First-principles data

bixbyite La$_2$O$_3$, interstitial Al, optimal growth conditions for doping, Al at -0.44 eV on a chemical-potential scale where the pure element is 0
functional: r2SCAN with HSE06 band edges
remark: a lower state may be missing; not checked against measurements
formation energy in the +3 charge state with the Fermi level at the valence band maximum: -9.28 eV
defect formation energy E^f for a mid-gap Fermi level: -1.90 eV

AlN(0001) slab with three F adatoms per four first-layer Al atoms, surface Al atom (bonded to 3 N, and to O of the adsorbate; 1.8 Å below the adsorbate-free surface's top heavy atom; Al-N 1.86 to 1.88 Å, Al-adsorbate O 1.93 Å) beside intact adsorbed acetylacetone (enol), adsorbed at an areal density of 1.00/nm²
functional: PBEsol ΔSCF on r2SCAN+rVV10 geometries
remark: its lab check passed, but had no case like this; the slab has an unscreened polarization field; the slab's own field lowers the top's lines by roughly 0.55 eV against the substrate's; a bond of the surface opens
ΔE$_B$(Al 2p3/2) relative to the substrate line: 0.43 eV

O vacancy near the interface of Al-doped HfO$_2$/SiO$_2$ on Si(001), 0.5 Å into the amorphous SiO2 from interface 2, the first interface of SiO2 with HfO2
functional: r²SCAN
remark: one site in one model; shallow levels aren't counted
charge state of lowest formation energy over the whole Si band gap: 0.00 e

amorphous phase of In-Ga-Zn-O with 4:2:3 cation stoichiometry, In atom (neighbours O at 2.02, 2.15, 2.15, 2.23 and 2.37 Å; nearest metal Zn at 2.96 Å; 2.27 Å from the defect) at an O vacancy with one H 3.5 Å away (charge 0; as H on metal; the missing O was bonded to 1 In, 1 Ga and 2 Zn; the metals nearest to the vacant site are In at 1.7 Å, In at 2.2 Å, In at 2.3 Å, Zn at 2.9 Å and Ga at 3.4 Å)
functional: LAK on r2SCAN geometries
remark: a learned potential made the glass; this form is never the stable one in HSE06
integrated s spin density within the atom's PAW sphere: 0.017 electrons
α minus β p-electron population in the atom's PAW sphere: 0.029 electrons
d-orbital spin population in the atom's PAW sphere: 0.010 electrons

gas-phase conversion of MoHCl$_4$ to MoH$_2$Cl$_3$ via protonolysis by H$_2$ with release of HCl
functional: PBE0-D3(BJ)//ωB97X-D3(BJ)
remark: the same calculation in ωB97M-V missed its lab check on transition metals' reaction enthalpies
heat of reaction ΔH at 298 K: 37.8 kJ/mol

zincblende CdTe (No. 216), Zr-for-Cd substitution, overall spin moment 0 μB when the defect charge is +2, 1 μB when it is +1
functional: HSE06
remark: such energies were too low in their lab check
classical (Franck-Condon) emission energy for radiative electron capture at charge +2: 0.41 eV
Franck-Condon photoionization energy for electron release from charge +1: 0.91 eV
vertical emission energy for radiative capture of a hole by the defect in charge state +1: 0.60 eV
vertical photoionization energy for hole emission from charge state +2: 1.10 eV

gas-phase abstraction Cu(hfac)(cod) + H → Cu(cyclo[CH2CH2CHCHCH2CHCHCH])(hfac) + H2, cod: 1,5-cyclooctadiene, hfac: hexafluoroacetylacetonate
functional: ωB97X-D3(BJ)
C–H interatomic distance for the bond that reacts in the first reactant: 1.10 angstrom
Mayer bond index for the C-H bond that reacts in the first reactant: 0.95
Hirshfeld charge of Cu in the first reactant: 0.42 e
Hirshfeld partial charge on C at the reaction center of the first reactant: -0.07 e

the reaction CH3CH2OH* → CH3CHOH* + H* on Mo(110) precovered with 10.7 O per nm², 1.12 nm² cell
functional: harmonic transition-state theory on RPBE//rev-vdW-DF2
remark: the layer has a lower arrangement that the search missed; any barrier to entering the layer is left out
log10 of the unblocked reaction probability per gas-surface encounter at 300 °C (no blocking by the layer): -16.2